Computed values

Hf$_{3}$ZrTi$_{4}$As$_{4}$ [Amm2, orthorhombic]
functional: PET-OMAD-S (machine-learned potential)
V/N: 16.9 Å³ per atom

FrLi$_{2}$As [Pmmn, orthorhombic]
functional: HISS
calculated energy gap: 1.17 eV

Cs2SnCl3Br [I4mm]
functional: vdW-DF2
calculated maximum bandgap in the neighbourhood of the Fermi energy: 1.767 eV
calculated E$_{gap}$ (HOMO-LUMO): 1.767 eV

KMgSbBr2Cl4 [C2]
functional: GGA-PBEsol
m$_{h}$* (harmonic average over directions): 2.791 m_0
Voigt–Reuss–Hill shear modulus: 5.60 GPa
E$_{Hill}$: 14.96 GPa
largest normal-mode wavenumber at the simulation cell's Brillouin-zone center: 289.3 cm-1
ΔH$_{mix}$ relative to KMgSbCl$_{6}$ (P312) and KMgSbBr$_{6}$ (P312): -0.562 meV per atom
Poisson's ratio (Hill): 0.335

La$_{2}$Rh$_{4}$AlGe$_{3}$ [P$\bar{4}$m2, tetragonal], neutral Ge vacancy (4-fold site), 30-atom cell
functional: r²SCAN+SOC
mean density of states in a window of roughly ±0.4 eV centred on E$_{F}$: 0.487 states/eV per atom

TiTaO$_{4}$, (010) surface slab, about 11 Å thick (on the ordered crystal's own axes), with Se for the outermost O
functional: r²SCAN
calculated energy gap: 0.00 eV

Sc3Co2Si4 [C2/m], (010) surface, 3.9 Å film
functional: HSE
mean density of states in a window of roughly ±0.2 eV centred on E$_{F}$: 0.357 states/eV per atom

Sc2Co3Pt [R-3m]
functional: r²SCAN
mean density of states in a window of roughly ±0.4 eV centred on E$_{F}$: 0.579 states/eV per atom
spin polarisation of the electronic states near the Fermi level: -33.13 %
largest single-site spin moment (m$_{max}$): 1.644 μ_B